First-principles data

With LDA, we obtain for η2-AlCu (uniaxial strain ε = +1.2% along [001]) a first-shell Cu bond distance (max.) of 2.753 Å and a strain averaged over the two transverse directions of -0.292 %. Calculations on Cu6AlGa [Pmm2] (at 15 GPa) with PBEsol yield a first-shell Cu bond distance (max.) of 2.515 Å and a volume change of -7.851 %. With PBE, we obtain for AgCuAs2S2 [No. 31] (biaxially strained by -2% in the (010) plane) a first-shell Cu bond distance (max.) of 2.430 Å and a perpendicular strain ε_⊥ along the (010) normal of 1.695 %. With PBE, we obtain for Hf4AuCu [No. 12] (biaxially strained by -1% in the (001) plane) a first-shell Cu bond distance (max.) of 3.247 Å and a perpendicular strain ε_⊥ along the (001) normal of 0.959 %. Calculations on Pd3AuCu4 [No. 25] (uniaxial strain ε = -1% along [001]) with PBEsol yield a first-shell Cu bond distance (max.) of 2.710 Å. Calculations on NiCu7 [No. 12] (biaxially strained by -1.2% in the (001) plane) with PBEsol yield a first-shell Cu bond distance (max.) of 2.537 Å and a perpendicular strain ε_⊥ along the (001) normal of 0.854 %. Calculations on Ag2CuSn [No. 31] (biaxially strained by +0.8% in the (100) plane) with PBEsol yield a first-shell Cu bond distance (max.) of 2.967 Å and a perpendicular strain ε_⊥ along the (100) normal of -0.953 %. Calculations on RuIrCu6Al8 [Cmmm] (-0.5% uniaxial strain along [100]) with PBE yield a first-shell Cu bond distance (max.) of 3.112 Å and a strain averaged over the two transverse directions of 0.197 %. With r2SCAN, we obtain for Au2Cu2In3Sn [No. 25] (biaxially strained by +1% in the (010) plane) a first-shell Cu bond distance (max.) of 3.107 Å and a perpendicular strain ε_⊥ along the (010) normal of -1.642 %. With PBE, we obtain for CuZr [No. 8] (biaxially strained by +1.5% in the (010) plane) a first-shell Cu bond distance (max.) of 3.319 Å and a perpendicular strain ε_⊥ along the (010) normal of -1.519 %. With PBEsol, we obtain for NiAgCu2 [No. 3] (biaxially strained by +4.5% in the (001) plane) a first-shell Cu bond distance (max.) of 2.824 Å and a perpendicular strain ε_⊥ along the (001) normal of -3.416 %. Calculations on Ni2CuAl3 [No. 6] (biaxially strained by +0.75% in the (100) plane) with PBEsol yield a first-shell Cu bond distance (max.) of 2.810 Å and a perpendicular strain ε_⊥ along the (100) normal of -0.986 %. Calculations on Ni6AuCu2Sn3 [No. 71] (biaxially strained by +1% in the (100) plane) with PBEsol yield a first-shell Cu bond distance (max.) of 2.856 Å and a perpendicular strain ε_⊥ along the (100) normal of -1.026 %. Calculations on Cu6Al5 [No. 15] (biaxially strained by +1% in the (001) plane) with PBEsol yield a first-shell Cu bond distance (max.) of 2.658 Å and a perpendicular strain ε_⊥ along the (001) normal of -1.059 %. Calculations on Pt3NiCu8 [Pmmm] (-0.75% uniaxial strain along [100]) with PBEsol yield a first-shell Cu bond distance (max.) of 2.618 Å and a strain averaged over the two transverse directions of 0.324 %. With r2SCAN, we obtain for AuCu2Sn3 [Cm] (-1.5% biaxial strain in the (001) plane) a first-shell Cu bond distance (max.) of 2.939 Å and a perpendicular strain ε_⊥ along the (001) normal of 1.642 %.